Simulation summary

formula; symmetry; method; volume [Å³ per atom]
FeCoPd4; P4/mmm; EAM (force field); 13.7
Al3Rh; #62; optPBE-vdW; 16.1
HfRuNiSi2; I-4m2; DFT-r2SCAN; 14.3
InSc4SeS2; #10; PET-OMAD-S (machine-learned potential); 19.3
Al5Ir4Nb; #123; DFT-PBEsol; 14.0
Sc3Y5As2P6; #166; DFT-HSE06; 21.6
Cr3Si4; I4/mmm; DFT-PBEsol; 11.6
RhMo; #123; PET-OMat-S (machine-learned potential); 14.7
CuAuK4P2; #12; AM05+U; 26.8
CdAl4As2P2S; Pm; DFT-r2SCAN; 22.2
Bi2SnAuAg4; #115; DFT-PBEsol; 20.9
CsGeTaS5; P-1; DFT-r2SCAN; 27.6
ordered CaPb2Te1.5Se1.5; #47; DFT-HSE06; 31.4
Zn6AuCu2Ta3; #65; BEEF-vdW; 15.4
Ni2Co2Fe; #8; MACE-MPA-0 (machine-learned potential); 11.2
Cu2Y2O2SeS; #74; DFT-HSE06; 15.9
MgZn5S2Se4; Cm; DFT-r2SCAN; 22.2
ordered In0.25Ga0.25Al0.5P0.5Sb0.25As0.25; #8; r2SCAN+rVV10; 24.1
Ga12Cu2LaSr; #139; DFT-PBEsol; 18.4
AlTl2NaF6; #225; DFT-HSE06; 14.9
MgCd3O4; Cmmm; SevenNet-0 (machine-learned potential); 12.8
Al2Ru; #139; MACE-MPA-0+D3(BJ) (machine-learned potential); 13.4
CoPd4Ni3; P3m1; DFT-PBEsol; 12.7
MnCo5Zn2; I4/mmm; SevenNet-l3i5 (machine-learned potential); 11.7